wurtzite zinc monoxide (P6₃mc, No. 186), lithium–vacancy defect pair (Li_Zn–v_Zn), charge -2, spin 1/2, about C1 symmetry, nucleus: Zn with 4 O at 1.95 to 1.97 Å, 1.97 Å from the atom with the most spin by PBEsol on HSE06 geometries (remark: the isotropic part lacks core polarization) -> ⁶⁷Zn isotropic hyperfine interaction A_iso -19.6 MHz, axial component (A∥ − A_iso)/2 of the ⁶⁷Zn hyperfine tensor -2.40 MHz
InGaZnO4 (P2/m), Sn on In's site next to a vacancy of Ga, Ga and Zn ordered in rows, charge -1, spin 1/2, on the In site with 6 O at a mean 2.19 Å, about C1 symmetry, nucleus: Zn with 4 O at 1.94 to 2.00 Å, 1.97 Å from the atom with the most spin by r2SCAN on HSE06 geometries (remark: the isotropic part lacks core polarization) -> ⁶⁷Zn isotropic hyperfine interaction A_iso -19.5 MHz, axial component (A∥ − A_iso)/2 of the ⁶⁷Zn hyperfine tensor -2.61 MHz